Calculated properties

ωB97M-V//ωB97X-D3(BJ) predicts that the gas-phase ion-pair dissociation e⁻ + CF3CH2CHF2 → CF3CH2CHF⁺ + F⁻ + e⁻ (parent molecule: 1,1,1,3,3-pentafluoropropane) (remark: not checked against measurements) has a thermochemical threshold energy at 0 K of 10.16 eV. PBE0-D3(BJ)//ωB97X-D3(BJ) predicts that the gas-phase dissociative ionization e⁻ + PH(NMe2) → P(NMe2)⁺ + H + 2 e⁻ (remark: not checked against measurements) has a thermochemical threshold energy at 0 K of 10.00 eV. ωB97M-V//ωB97X-D3(BJ) predicts that the gas-phase dissociative ionization e⁻ + Si(vinyl) → Si⁺ + C2H3 + 2 e⁻ (remark: not checked against measurements) has a thermochemical threshold energy at 0 K of 11.41 eV. r²SCAN-D4//ωB97X-D3(BJ) predicts that the Br-loss channel forming SF5⁻ in DEA to gaseous SF5Br (remark: not checked against measurements) has a thermochemical threshold energy at 0 K of -2.09 eV. PBE0-D3(BJ)//ωB97X-D3(BJ) predicts that the gas-phase dissociative electron attachment e⁻ + PhNO2 → Ph + NO2⁻ (parent molecule: nitrobenzene) (remark: not checked against measurements) has a thermochemical threshold energy at 0 K of 1.01 eV. PBE0-D3(BJ)//ωB97X-D3(BJ) gives electron-impact cracking of CuHF gas to CuF⁺ + H + 2e⁻ (remark: not checked against measurements) a thermochemical threshold energy at 0 K of 12.20 eV. ωB97M-V//ωB97X-D3(BJ) predicts that the electron-attachment-induced cleavage of vapor-phase CoCl2(NH2) into neutral CoCl(NH2) and the atomic chlorine anion (remark: not checked against measurements) has a thermochemical threshold energy at 0 K of -1.46 eV. CCSD(T)//ωB97X-D3(BJ) gives the gas-phase DEA channel TeCl(NCO) + e⁻ → TeCl⁻ + NCO (remark: not checked against measurements) a thermochemical threshold energy at 0 K of 0.19 eV. r²SCAN-D4//ωB97X-D3(BJ) gives the gas-phase dissociative electron attachment e⁻ + 1,2,4,5-C6H2F4 → C6HF4 (SMILES Fc1[c]c(F)c(F)cc1F) + H⁻ (parent molecule: 1,2,4,5-tetrafluorobenzene) (remark: not checked against measurements) a thermochemical threshold energy at 0 K of 4.13 eV. B2GP-PLYP-D3(BJ)//ωB97X-D3(BJ) gives the gas-phase electron-impact dissociative ionization TiBr3 + e⁻ → Br⁺ + TiBr2 + 2e⁻ (remark: not checked against measurements) a thermochemical threshold energy at 0 K of 15.48 eV. CCSD(T)//ωB97X-D3(BJ) predicts that the gas-phase dissociative ionization e⁻ + Ag(N2) → Ag⁺ + N2 + 2 e⁻ (remark: not checked against measurements) has a thermochemical threshold energy at 0 K of 7.56 eV. CCSD(T)//ωB97X-D3(BJ) predicts that the gas-phase ion-pair dissociation e⁻ + ReS2 → ReS⁺ + S⁻ + e⁻ (remark: not checked against measurements; some of this molecule's thresholds have a large triples correction) has a thermochemical threshold energy at 0 K of 10.98 eV. ωB97M-V//ωB97X-D3(BJ) predicts that the gas-phase dissociative ionization e⁻ + TaCl5(SMe2) → TaCl5⁺ + Me2S + 2 e⁻ (remark: not checked against measurements) has a thermochemical threshold energy at 0 K of 11.24 eV. PBE0-D3(BJ)//ωB97X-D3(BJ) predicts that the gas-phase dissociative electron attachment e⁻ + PCl3 → PCl2⁻ + Cl (remark: not checked against measurements) has a thermochemical threshold energy at 0 K of 1.76 eV. PBE0-D3(BJ)//ωB97X-D3(BJ) gives the gas-phase dissociative ionization e⁻ + MoMe → Mo + CH3⁺ + 2 e⁻ (remark: not checked against measurements) a thermochemical threshold energy at 0 K of 12.04 eV. ωB97M-V//ωB97X-D3(BJ) predicts that the gas-phase dissociative electron attachment e⁻ + AcOnBu → CH3CH2CH2CH2OCO⁻ + CH3 (parent molecule: butyl acetate) (remark: not checked against measurements) has a thermochemical threshold energy at 0 K of 2.62 eV.